We ran r²SCAN on CaNb6Ga [Cmcm] and found that its energy of formation is -0.11 eV/atom.

When BaMgAsF [R3̄m] is calculated with HSE06, the computed least direct gap is 2.65 eV and the computed band gap with spin-orbit coupling is 2.29 eV.

We ran r²SCAN on Zr3O [P-31m] and found that its shear modulus is 70 GPa and its Young's modulus is 180 GPa.

When Pr3Lu3CrSbTe [Pnnm] is calculated with r²SCAN, the energy of formation is -0.51 eV/atom.

When NaCoH₄ [P4/mmm] is calculated with r²SCAN, the mass that it can give off as H2 is 4.69 %.

We ran r2SCAN+rVV10 on a (001)-oriented chromium selenide bromide surface [Pmmn] and found that its ionization energy is 6.27 eV.

When NaCaSb [P4/nmm] is calculated with the relaxation of a second structure type (r2SCAN), the computed change of the functional's gap to the half-Heusler form is 0.53 eV and the change of volume to the half-Heusler form is 13.5 %.

When NbGe₅ [P2] is calculated with r²SCAN, the volume is 19.8 Å³/atom.

When Sr₂CoPdO₄ [Pc] is calculated with r2SCAN+U, the energy of formation is -2.06 eV/atom.

When NiCoV₂O₇ [Cc] is calculated with r2SCAN+U, the density is 3.74 g/cm³ and the energy above competing phases is 25 meV/atom.

We ran r²SCAN on potassium hexafluorophosphate [R3̄] and found that its energy of formation is -3.02 eV/atom. Experimentally, KPF6 (phase not stated) has a formation enthalpy of -2337 kJ/mol.

We ran r²SCAN on Ba3WInP4 [P212121] and found that its density is 5.01 g/cm³, its energy above competing phases is 142 meV/atom, its cohesive energy is 4.18 eV/atom and its states at Fermi level is 0.54 per eV per atom.